First-principles data

At the r2SCAN+rVV10 level, SnZnCu2Te2Se2 (P1) shows a ρ_calc of 5.93 g/cc, a ΔE vs. competing phases of 33 meV/atom and a cohesive energy per atom of 3.32 eV per atom.
According to r2SCAN, a (111) slab of Fe-Co compound Fe3Co (P4/mmm) has a specific surface energy of 2.65 J/m^2.
According to r2SCAN, the Y-In compound Y2In (P63/mmc) (remark: the magnetic order is undecided) has a total magnetic moment per atom of 0.00 μ_B/atom.
At the r2SCAN level, a (001) slab of Y-Ag compound YAg2 (I4/mmm) shows a specific surface energy of 1.33 J/m^2.